Simulation summary

2H-tungsten(IV) sulfide, free-standing 2D crystal, 4-layer stack by rev-vdW-DF2 => cleavage energy 0.4 J m-2
AlB3N2P2 in Cm, #8, free-standing 2D crystal, 2-layer stack by PET-OMAD-S+D3(BJ) (machine-learned potential) => cleavage energy 0.5 J m-2
Zn2NCl in P3m1, #156, free-standing 2D crystal, 4-layer stack by PET-OMAD-S+D3(BJ) (machine-learned potential) => cleavage energy 0.5 J m-2
MoTiPdS6 in Cm, #8, free-standing 2D crystal, 1-layer by PBE+D3(BJ) => cleavage energy 0.6 J m-2